First-principles data

ωB97X-D3(BJ) gives the homogeneous gas-phase protolytic reaction between WBr4Cl and HCl producing WBr3Cl2 and HBr an entropy of reaction at 298 K and 1 bar of 8.1 J/(mol K) and a ZPE contribution to the enthalpy of reaction of -0.6 kJ mol⁻¹.
ωB97X-D3(BJ) predicts that the gas-phase protolysis Sn(N(CH$_3$)$_2$)4 + N$_2$H$_4$ → Sn(N(CH$_3$)$_2$)3(NH$_2$NH) + HN(CH$_3$)$_2$ has an entropy of reaction at 298 K and 1 bar of 32.2 J/(mol K) and a ZPE contribution to the enthalpy of reaction of -0.5 kJ mol⁻¹.
ωB97X-D3(BJ) predicts that the metathesis reaction AlF$_3$ + Ga(CH$_3$)$_3$ → Al(CH$_3$)F$_2$ + Ga(CH$_3$)$_2$F in the gas phase has an entropy of reaction at 298 K and 1 bar of 19.9 J/(mol K) and a ZPE contribution to the enthalpy of reaction of 0.2 kJ mol⁻¹.
ωB97X-D3(BJ) gives the gas-phase abstraction Rh(EtCp)(CO)2 + O → Rh(cyclo[C(CHCH3)CHCHCHCH])(CO)2 + OH an entropy of reaction at 298 K and 1 bar of 32.7 J/(mol K) and a ZPE contribution to the enthalpy of reaction of -15.8 kJ mol⁻¹.
ωB97X-D3(BJ) predicts that the gas-phase reaction Rh(hfac)(CO) + SiH$_2$Cl$_2$ → Rh(SiH$_2$Cl)(hfac)Cl(CO) (hfac: hexafluoroacetylacetonate) has an entropy of reaction at 298 K and 1 bar of -181.5 J/(mol K) and a ZPE contribution to the enthalpy of reaction of 5.0 kJ mol⁻¹.
ωB97X-D3(BJ) gives SiCl(CH$_3$)$_2$(OH) + H$_2$O → SiCl(CH$_3$)(OH)$_2$ + CH$_4$ (gas-phase protonolysis) an entropy of reaction at 298 K and 1 bar of -9.9 J/(mol K) and a ZPE contribution to the enthalpy of reaction of 2.1 kJ mol⁻¹.
ωB97X-D3(BJ) predicts that WH(O)F$_3$ + H$_2$ → WH$_2$(O)F$_2$ + HF (gas-phase protonolysis) has an entropy of reaction at 298 K and 1 bar of 27.1 J/(mol K) and a ZPE contribution to the enthalpy of reaction of 12.1 kJ mol⁻¹.